Compound  Symmetry  Case  Functional  Result  experiment
silver plumbite (Ag2PbO2)  C2/c  -  r2SCAN meta-GGA  lowest optical phonon at the zone centre (negative if imaginary) 38.57 cm⁻¹; mean electronic relative permittivity 6.839; long-wavelength refractive index (mean over directions) 2.615  -
Hf2TaSn  Cmcm  -  HSE06 hybrid DFT  lowest optical phonon at the zone centre (negative if imaginary) 71.75 cm⁻¹  -
tin diselenide (SnSe2)  R-3m  -  vdW-DF3-opt1  lowest optical phonon at the zone centre (negative if imaginary) 96.99 cm⁻¹  -
Cu2ZnSnSe4  I-42m  -  DFT-LDA  lowest optical phonon at the zone centre (negative if imaginary) 58.13 cm⁻¹  -
AlScCu2O2Te2  P4mm  -  MACE-MPA-0 (machine-learned potential)  lowest optical phonon at the zone centre (negative if imaginary) 28.77 cm⁻¹  -
Ta3W5  Cmmm  -  PET-OMat-S (machine-learned potential)  lowest optical phonon at the zone centre (negative if imaginary) 132.3 cm⁻¹  -
MgPbF6  R-3  -  GGA-PBEsol  lowest optical phonon at the zone centre (negative if imaginary) 104.4 cm⁻¹; mean electronic relative permittivity 2.405; long-wavelength refractive index (mean over directions) 1.551; birefringence (extraordinary less ordinary index) 0.010  -
Ga3NPSb  P3m1  -  r2SCAN meta-GGA  lowest optical phonon at the zone centre (negative if imaginary) 49.84 cm⁻¹  -
MnAu2Ga  Fm-3m  under uniaxial strain of +2.4% in the [110] direction  r2SCAN meta-GGA  lowest optical phonon at the zone centre (negative if imaginary) 69.50 cm⁻¹  -
Ga3BNAs3  Cm  -  r2SCAN meta-GGA  lowest optical phonon at the zone centre (negative if imaginary) 66.76 cm⁻¹  -
lanthanum lutetium oxide (LaLuO3)  Pnma  -  GGA-PBEsol  lowest optical phonon at the zone centre (negative if imaginary) 71.52 cm⁻¹; mean electronic relative permittivity 4.779; long-wavelength refractive index (mean over directions) 2.186  -
Ti3Pd5  P4/mmm  -  MACE-MPA-0 (machine-learned potential)  lowest optical phonon at the zone centre (negative if imaginary) 61.81 cm⁻¹  -
KAlSiO4  I-4  biaxially strained by +1.2% in the (110) plane  GGA-PBEsol  lowest optical phonon at the zone centre (negative if imaginary) 76.95 cm⁻¹; mean electronic relative permittivity 2.369; long-wavelength refractive index (mean over directions) 1.539  unstrained KAlSiO4 (kalsilite, P63): refractive index 1.542 (at 589 nm)
CaIn2S3O  Cm  -  r2SCAN meta-GGA  lowest optical phonon at the zone centre (negative if imaginary) 77.04 cm⁻¹; mean electronic relative permittivity 5.252; long-wavelength refractive index (mean over directions) 2.292  -
GdCuO2  P63/mmc  at a pressure of 3 GPa  r2SCAN meta-GGA  lowest optical phonon at the zone centre (negative if imaginary) 24.43 cm⁻¹  -
Cs2HgSiSe4  I-42m  -  PBEsol+D3  lowest optical phonon at the zone centre (negative if imaginary) 36.10 cm⁻¹  -